Calculated properties

- Cd$_2$RaSb$_2$ in P$\bar{3}$m1, No. 164, at 4 gigapascals: HSE06 computed E$_{gap}$ 0.7 eV